Simulation summary

| crystal | space group | system | functional | empty surface states below conduction bottom [eV] | tensile surface stress averaged over directions [N/m] |
|---|---|---|---|---|---|
| Ta$_2$Pt$_3$S$_8$ | No. 55 | (1 0 0) surface, outermost layer S, subsurface Pt, S, S, Ta and S | r²SCAN | 0.17 | -0.2 |